r2SCAN gives Hf_i in baddeleyite-type HfO2 (global-minimum configuration found for each charge state) (remark: a doubtful state; not checked against measurements) a lowest principal value of the force dipole tensor at defect charge q = +4, Fermi level at the top of the valence band (positive when it dilates the crystal) of 14.9 eV, an intermediate principal value of the elastic dipole tensor (positive = expansive) for charge state +4, Fermi level at the VBM of 28.9 eV and a highest principal component of the elastic dipole tensor, P_max (charge state +4, Fermi level at the valence band maximum, positive for expansion of the host) of 33.5 eV.

DD-r²SCAN gives Ni on Si's site in 3C-SiC [F-43m] (in its lowest form at each charge) (remark: not checked against measurements) a lowest principal value of the force dipole tensor at defect charge q = +1, Fermi level at the top of the valence band (positive when it dilates the crystal) of -1.7 eV, an intermediate principal value of the elastic dipole tensor (positive = expansive) for charge state +1, Fermi level at the VBM of -1.7 eV and a highest principal component of the elastic dipole tensor, P_max (charge state +1, Fermi level at the valence band maximum, positive for expansion of the host) of 6.4 eV.

r2SCAN predicts that C_i in 2H-AlN (global-minimum configuration found for each charge state) (remark: not checked against measurements) has a lowest principal value of the force dipole tensor at defect charge q = +2, Fermi level at the top of the valence band (positive when it dilates the crystal) of 8.4 eV, an intermediate principal value of the elastic dipole tensor (positive = expansive) for charge state +2, Fermi level at the VBM of 8.4 eV and a highest principal component of the elastic dipole tensor, P_max (charge state +2, Fermi level at the valence band maximum, positive for expansion of the host) of 30.6 eV.